Computed values

| crystal | space group | method | result |
|---|---|---|---|
| AsN9 | P21/c | DFT (r2SCAN) | lowest zone-centre optical mode frequency 25 cm-1; ω$_{max}$(Γ) without LO-TO splitting 2236 cm-1 |
| rhombohedral KMgAsO$_{4}$ | #148 | DD-r2SCANH with spin-orbit coupling | energy by which the lowest direct gap exceeds the band gap with the DD-r2SCANH functional 0.00 eV |